formula & space group & system & theory & remark & result \\
\hline
Sb$_4$SeTe$_5$ & P1, No. 1 & -0.5% biaxial strain in the (010) plane & LDA & - & energy relative to the unstrained cell 0.313 meV/atom; mean in-plane stress, positive in tension -0.331 GPa \\
TiVGe$_4$ & F222, No. 22 & -1.6% biaxial strain in the (001) plane & LDA & doubtful & energy relative to the unstrained cell 5.645 meV/atom \\
Al$_2$AsSb & R3m, No. 160 & +1% uniaxial strain along [11-20] & optB88-vdW & - & energy relative to the unstrained cell 0.736 meV/atom; uniaxial stress, positive in tension 0.873 GPa \\
W$_5$GeSi$_2$ & Ima2, No. 46 & +2.4% biaxial strain in the (100) plane, other dimensions held & PBEsol & - & energy relative to the unstrained cell 32.76 meV/atom; mean in-plane stress, positive in tension 14.45 GPa \\
GeSc$_2$SeTe$_3$ & Imm2, No. 44 & -0.75% uniaxial strain along [001] & MACE-MPA-0 (machine-learned potential) & - & energy relative to the unstrained cell 0.226 meV/atom; uniaxial stress, positive in tension -0.342 GPa \\
MgZnSe$_2$ & P3m1, No. 156 & +0.8% biaxial strain in the (0001) plane & PET-OMAD-S+D3(BJ) (machine-learned potential) & - & energy relative to the unstrained cell 0.885 meV/atom; mean in-plane stress, positive in tension 0.747 GPa \\
CdHgTe$_2$ & P3m1, No. 156 & -0.5% uniaxial strain along [11-20] & PBE & - & energy relative to the unstrained cell 0.086 meV/atom; uniaxial stress, positive in tension -0.158 GPa \\
Co$_5$Cu$_3$ & P$\bar{6}$m2, No. 187 & +2.4% biaxial strain in the (0001) plane & PBE & doubtful & energy relative to the unstrained cell 12.93 meV/atom \\
calcite-type GaBO$_3$ & R$\bar{3}$c, No. 167 & +1% biaxial strain in the (10-10) plane & r2SCAN & - & energy relative to the unstrained cell 2.085 meV/atom; mean in-plane stress, positive in tension 3.830 GPa \\
In$_2$GaAlN$_4$ & Pm, No. 6 & +3.6% shear strain between [001] and [010] & GFN1-xTB (tight binding) & - & energy relative to the unstrained cell 2.265 meV/atom; shear stress 1.371 GPa \\
ScInN$_2$ & R$\bar{3}$m, No. 166 & +2% biaxial strain in the (0001) plane & PBE & - & energy relative to the unstrained cell 11.90 meV/atom; mean in-plane stress, positive in tension 7.652 GPa \\
Ti$_3$C$_2$Ge & P6$_3$/mmc, No. 194 & +1.2% biaxial strain in the (0001) plane & PET-OMAD-S (machine-learned potential) & - & energy relative to the unstrained cell 3.884 meV/atom; mean in-plane stress, positive in tension 4.251 GPa \\
Ga$_3$AlN$_4$ & R$\bar{3}$m, No. 166 & +1.5% biaxial strain in the (0001) plane, other dimensions held & GFN1-xTB (tight binding) & - & energy relative to the unstrained cell 4.191 meV/atom; mean in-plane stress, positive in tension 3.993 GPa \\
SnGe & Imm2, No. 44 & +2% biaxial strain in the (010) plane, other dimensions held & GFN1-xTB (tight binding) & - & energy relative to the unstrained cell 9.547 meV/atom; mean in-plane stress, positive in tension 2.530 GPa \\
W$_2$S$_3$Se & - & 2D sheet, +0.75% biaxial strain in its plane & GFN1-xTB (tight binding) & - & energy relative to the unstrained cell 1.406 meV/atom; mean in-plane stress, positive in tension 0.982 N/m \\
cristobalite-type BAsO4 & I-4 & +1.5% biaxial strain in the (110) plane & PET-OMat-S (machine-learned potential) & - & energy relative to the unstrained cell 2.029 meV/atom; mean in-plane stress, positive in tension 1.785 GPa \\
HgMgS$_2$ & P3m1, No. 156 & +2% uniaxial strain along [0001], other dimensions held & PBE & - & energy relative to the unstrained cell 2.541 meV/atom; uniaxial stress, positive in tension 1.682 GPa \\
GeSiO$_4$ & C2, No. 5 & -0.75% uniaxial strain along [100] & PBE & - & energy relative to the unstrained cell 0.196 meV/atom; uniaxial stress, positive in tension -0.424 GPa \\
In$_3$GaSbAs$_3$ & Pm, No. 6 & -2.25% biaxial strain in the (001) plane, other dimensions held & PBE & - & energy relative to the unstrained cell 11.13 meV/atom; mean in-plane stress, positive in tension -2.768 GPa \\
rutile TiO2 & P42/mnm & +3% biaxial strain in the (110) plane, other dimensions held & LDA & - & energy relative to the unstrained cell 34.69 meV/atom; mean in-plane stress, positive in tension 17.52 GPa \\
Sr$_2$H$_2$ClBr & P4mm, No. 99 & +0.8% uniaxial strain along [100] & PET-MAD-S 1.6+D3(BJ) (machine-learned potential) & - & energy relative to the unstrained cell 0.215 meV/atom; uniaxial stress, positive in tension 0.437 GPa \\
B1 LiF & - & +1% uniaxial strain along [001], other dimensions held & PBEsol & - & energy relative to the unstrained cell 0.283 meV/atom; uniaxial stress, positive in tension 1.184 GPa \\
HfZrW$_2$P$_4$ & Pmm2, No. 25 & -0.75% biaxial strain in the (010) plane & PBE & - & energy relative to the unstrained cell 1.738 meV/atom; mean in-plane stress, positive in tension -2.291 GPa \\
Li$_2$Mn$_3$GaO$_8$ & R$\bar{3}$m, No. 166 & +1.5% shear strain between [11-20] and [0001] & PET-OMat-S (machine-learned potential) & - & energy relative to the unstrained cell 0.415 meV/atom; shear stress 0.830 GPa \\